Computed values

| Compound | Symmetry | Theory | Poisson's ratio (Hill average) | Longitudinal speed of sound in a polycrystal [km/s] | Transverse speed of sound in a polycrystal [km/s] | Elastic Debye temperature [K] |
|---|---|---|---|---|---|---|
| ordered WSi₀.₅Ge₀.₅ | P2/m, monoclinic | DFT-PBEsol | 0.355 | 4.847 | 2.295 | 312.9 |